With PET-OMAD-S (machine-learned potential), we obtain for WMoRu2 [I4/mmm] a formation energy per atom of 0.06 eV/atom.
Calculations on AlZr3CN [#164] with PBEsol yield a formation energy per atom of -1.12 eV/atom.
Calculations on Ir2InCd [P4/mmm] with MACE-MPA-0 (machine-learned potential) yield a formation energy per atom of 0.10 eV/atom.
With RPA@r2SCAN, we obtain for Mg2AsSbO6 [#148] a formation energy per atom of -1.92 eV/atom.
With PBEsol, we obtain for Ge2SO3 [#4] a formation energy per atom of -1.28 eV/atom.
With MACE-MPA-0 (machine-learned potential), we obtain for ZnSrSbH [#156] a formation energy per atom of -0.64 eV/atom.
Calculations on VNa2I3F [#71] with r2SCAN yield a formation energy per atom of -1.64 eV/atom.
Calculations on Zn5HgS3Te3 [#156] with vdW-DF3-opt1 yield a formation energy per atom of -0.46 eV/atom.
Calculations on AgAuF6 [#149] with LDA yield a formation energy per atom of -1.19 eV/atom.
Calculations on CaAu2P4 [I4/mmm] with HSE06 yield a formation energy per atom of -0.19 eV/atom.
Calculations on Al3InSc2N6 [#164] with WC (remark: doubtful: it includes the strain energy of another functional's geometry) yield a formation energy per atom of -1.46 eV/atom.
With HSE06, we obtain for YScGe2 [Amm2] a formation energy per atom of -0.92 eV/atom.